DFT results

Task: estimate the r2SCAN meta-GGA result for an O atom (bonded to 1 In, 1 Ga and 1 Zn at 1.80 to 2.05 Å) in reduced-density amorphous InGaZnO4 (ρ = 5.24 g cm⁻³) (sample 4, generated by quenching, no defect introduced) (remark: such values missed their lab check; a learned potential made the glass).
Answer: oxygen-17 quadrupolar coupling C_Q -5.37 MHz and asymmetry η_Q of the quadrupole coupling tensor 0.69

Task: estimate the LAK on r²SCAN geometries result for an O atom (bonded to 4 In; 2.92 Å from the defect) at an O vacancy (charge +2; the missing O was bonded to 1 In, 1 Ga and 2 Zn; nearest metals Zn at 1.9 Å, In at 2.4 Å, Zn at 2.8 Å, Ga at 2.8 Å and Ga at 3.6 Å) in In-Ga-Zn oxide (amorphous, 2:1:1 metal atomic ratio) (remark: such values missed their lab check; a learned potential made the glass; includes a lasting rearrangement of the glass).
Answer: oxygen-17 quadrupolar coupling C_Q -2.91 MHz

Q: What does r2SCAN meta-GGA give for an O atom (bonded to 2 In and 1 Ga at 1.83 to 2.16 Å) in In-Ga-Zn oxide (amorphous, 2:2:1 metal atomic ratio) (sample 1, generated by quenching, no defect introduced) (remark: such values missed their lab check; a learned potential made the glass)?
A: The oxygen-17 quadrupolar coupling C_Q is 4.69 MHz and the asymmetry η_Q of the quadrupole coupling tensor is 0.49.

Task: estimate the r2SCAN meta-GGA result for an O atom (bonded to 2 In and 2 Ga at 1.89 to 2.24 Å) in amorphous In-Ga oxide (In:Ga = 1:2) (defect-free, quenched sample 1) (remark: such values missed their lab check; a learned potential made the glass).
Answer: oxygen-17 quadrupolar coupling C_Q 3.10 MHz and asymmetry η_Q of the quadrupole coupling tensor 0.46